With r2SCAN, we obtain for tetragonal Cu₄NiO₅ (copper nickel oxide) (space group I4/m, tetragonal) an E_f of -0.7 eV atom⁻¹. With HSEsol, we obtain for orthorhombic Rb₂As₃ (rubidium arsenide) (space group Fmmm, orthorhombic) an E_f of -0.4 eV atom⁻¹. With PBE, we obtain for cubic K₂InIO₆ (space group Fm3̄m, cubic) an E_f of -1.0 eV atom⁻¹. Calculations on CrMoI2Cl4 (space group Fdd2) with r²SCAN+U+rVV10 yield an E_f of -1.1 eV atom⁻¹. With r²SCAN+U, we obtain for orthorhombic MgVF₄ (magnesium vanadium fluoride) (space group Cmmm, orthorhombic) an E_f of -3.4 eV atom⁻¹. Calculations on Cs3Co2O5 (space group P212121) with r²SCAN+U yield an E_f of -1.3 eV atom⁻¹. With r2SCAN, we obtain for 1:2 ordered perovskite Ba₃CaTa₂O₉ an E_f of -3.3 eV atom⁻¹. With r²SCAN+U, we obtain for orthorhombic CdNiTcO₄ (cadmium nickel technetium oxide) (space group Imma, orthorhombic) an E_f of -1.5 eV atom⁻¹. With r²SCAN+rVV10, we obtain for monoclinic Cs₂HgGeO₄ (space group C2, monoclinic) an E_f of -1.6 eV atom⁻¹. Calculations on tetragonal ThTiO₄ (thorium titanium oxide) (space group I4₁/a, tetragonal) with r2SCAN yield an E_f of -3.8 eV atom⁻¹. Calculations on tetragonal ordered Ba₀.₂₅Ca₀.₇₅O (space group I4/mmm, tetragonal) with HSE06 yield an E_f of -2.8 eV atom⁻¹. With r²SCAN+rVV10, we obtain for Cs2OsO2Cl4 (space group I4/mmm) an E_f of -1.6 eV atom⁻¹.